Simulation summary

BaPtSb (space group P-6m2), r2SCAN structure / r2SCAN (remark: without dispersion, so weakly bound layers or chains may lie too far apart) / areal ballistic conductance for transport normal to the (0001) plane 0.157 ×10¹⁵ S/m² / areal ballistic conductance for transport normal to the (10-10) plane 0.486 ×10¹⁵ S/m² / areal ballistic conductance for transport normal to the (11-20) plane 0.500 ×10¹⁵ S/m² / areal ballistic conductance for transport normal to the (10-11) plane 0.405 ×10¹⁵ S/m²
Hf6NiSb2 (space group P-62m), r²SCAN geometry / LAK / areal ballistic conductance for transport normal to the (0001) plane 0.761 ×10¹⁵ S/m² / areal ballistic conductance for transport normal to the (10-10) plane 0.129 ×10¹⁵ S/m² / areal ballistic conductance for transport normal to the (11-20) plane 0.127 ×10¹⁵ S/m² / areal ballistic conductance for transport normal to the (10-11) plane 0.669 ×10¹⁵ S/m²
CaPd2Si2 (space group I4/mmm), r²SCAN geometry / LAK / areal ballistic conductance for transport normal to the (001) plane 0.627 ×10¹⁵ S/m² / areal ballistic conductance for transport normal to the (100) plane 0.675 ×10¹⁵ S/m² / areal ballistic conductance for transport normal to the (110) plane 0.659 ×10¹⁵ S/m² / areal ballistic conductance for transport normal to the (101) plane 0.679 ×10¹⁵ S/m² / areal ballistic conductance for transport normal to the (111) plane 0.672 ×10¹⁵ S/m²
Ni5Al3 (space group Cmmm), in the setting with a < b / HSE06 (remark: not checked against measurements; this method has a lower state, which isn't used) / areal ballistic conductance for transport normal to the (111) plane 0.589 ×10¹⁵ S/m² / orientation-averaged ballistic conductance per unit area 0.585 ×10¹⁵ S/m²
ScNi4As2 (space group P42/mnm), r²SCAN geometry / PBEsol / areal ballistic conductance for transport normal to the (001) plane 0.579 ×10¹⁵ S/m² / areal ballistic conductance for transport normal to the (100) plane 0.331 ×10¹⁵ S/m² / areal ballistic conductance for transport normal to the (110) plane 0.342 ×10¹⁵ S/m² / areal ballistic conductance for transport normal to the (101) plane 0.538 ×10¹⁵ S/m² / areal ballistic conductance for transport normal to the (111) plane 0.513 ×10¹⁵ S/m²
MoCo2B4 (space group Immm), r2SCAN structure, axes a < b < c / HSE06 / areal ballistic conductance for transport normal to the (111) plane 0.581 ×10¹⁵ S/m²
Y2AlGe3 (space group Pnma), relaxed using the r2SCAN functional, b the shortest axis and c the longest / r2SCAN / areal ballistic conductance for transport normal to the (001) plane 0.179 ×10¹⁵ S/m² / areal ballistic conductance for transport normal to the (100) plane 0.375 ×10¹⁵ S/m² / areal ballistic conductance for transport normal to the (010) plane 0.190 ×10¹⁵ S/m² / areal ballistic conductance for transport normal to the (110) plane 0.276 ×10¹⁵ S/m² / areal ballistic conductance for transport normal to the (101) plane 0.358 ×10¹⁵ S/m² / areal ballistic conductance for transport normal to the (011) plane 0.188 ×10¹⁵ S/m²
hexagonal ReB2 / TASK (remark: not checked against measurements) / areal ballistic conductance for transport normal to the (0001) plane 0.878 ×10¹⁵ S/m² / areal ballistic conductance for transport normal to the (10-10) plane 0.458 ×10¹⁵ S/m² / areal ballistic conductance for transport normal to the (11-20) plane 0.449 ×10¹⁵ S/m² / areal ballistic conductance for transport normal to the (10-11) plane 0.570 ×10¹⁵ S/m² / orientation-averaged ballistic conductance per unit area 0.668 ×10¹⁵ S/m²
Zr2Ga3 (space group Fdd2), DFT-r2SCAN optimised structure, c_0 < a_0 < b_0 / LAK / areal ballistic conductance for transport normal to the (111) plane 0.436 ×10¹⁵ S/m²
YAu3 (space group Pmmn), structure optimized with r2SCAN, axes chosen so that b > c > a / HSE06 / areal ballistic conductance for transport normal to the (111) plane 0.474 ×10¹⁵ S/m²
B2 ScAg, r²SCAN geometry / r2SCAN / areal ballistic conductance for transport normal to the (001) plane 0.681 ×10¹⁵ S/m² / areal ballistic conductance for transport normal to the (110) plane 0.767 ×10¹⁵ S/m² / areal ballistic conductance for transport normal to the (111) plane 0.809 ×10¹⁵ S/m²
AlB2-type NbB2, r²SCAN geometry / HSE06 / areal ballistic conductance for transport normal to the (0001) plane 1.26 ×10¹⁵ S/m² / areal ballistic conductance for transport normal to the (10-10) plane 1.24 ×10¹⁵ S/m² / areal ballistic conductance for transport normal to the (11-20) plane 1.25 ×10¹⁵ S/m² / areal ballistic conductance for transport normal to the (10-11) plane 1.24 ×10¹⁵ S/m²
Heusler Pd2ScAl (space group Fm-3m) / r2SCAN+SOC (remark: not checked against measurements; the lattice has imaginary phonons at 295 K in one or more functionals) / areal ballistic conductance for transport normal to the (001) plane 0.669 ×10¹⁵ S/m² / areal ballistic conductance for transport normal to the (110) plane 0.771 ×10¹⁵ S/m² / areal ballistic conductance for transport normal to the (111) plane 0.838 ×10¹⁵ S/m² / orientation-averaged ballistic conductance per unit area 0.767 ×10¹⁵ S/m²
LaZnSn (space group P63/mmc), r²SCAN geometry / PBEsol / areal ballistic conductance for transport normal to the (0001) plane 0.0794 ×10¹⁵ S/m² / areal ballistic conductance for transport normal to the (10-10) plane 0.122 ×10¹⁵ S/m² / areal ballistic conductance for transport normal to the (11-20) plane 0.123 ×10¹⁵ S/m² / areal ballistic conductance for transport normal to the (10-11) plane 0.121 ×10¹⁵ S/m²
MoSi2-type Zr2Pd, r²SCAN geometry / HSE06 / areal ballistic conductance for transport normal to the (001) plane 0.533 ×10¹⁵ S/m² / areal ballistic conductance for transport normal to the (100) plane 0.621 ×10¹⁵ S/m² / areal ballistic conductance for transport normal to the (110) plane 0.605 ×10¹⁵ S/m² / areal ballistic conductance for transport normal to the (101) plane 0.613 ×10¹⁵ S/m² / areal ballistic conductance for transport normal to the (111) plane 0.603 ×10¹⁵ S/m²
BaPd5 (space group P6/mmm), r²SCAN geometry / r2SCAN+SOC / areal ballistic conductance for transport normal to the (0001) plane 0.755 ×10¹⁵ S/m² / areal ballistic conductance for transport normal to the (10-10) plane 0.517 ×10¹⁵ S/m² / areal ballistic conductance for transport normal to the (11-20) plane 0.520 ×10¹⁵ S/m² / areal ballistic conductance for transport normal to the (10-11) plane 0.721 ×10¹⁵ S/m²